Computed values

We ran r2SCAN with HSE06's shift on a-Si0.73Al0.27O1.333N0.354 (remark: a learned potential made the glass) and found that its calculated Tauc gap is 5.71 eV and its refractive index at a wavelength of 633 nm is 1.641. We ran r2SCAN with HSE06's shift on amorphous Si53Al35Y12 oxide (remark: a learned potential made the glass) and found that its calculated Tauc gap is 6.49 eV and its refractive index at a wavelength of 633 nm is 1.602. When amorphous Ta61Nb33W6 oxide is calculated with r2SCAN meta-GGA (remark: a learned potential made the glass), the ε(0) is 19.0. We ran r2SCAN with HSE06's shift on a-Ge12Sb54Te34 (at.%) (remark: a learned potential made the glass) and found that its refractive index at a wavelength of 1550 nm is 5.911.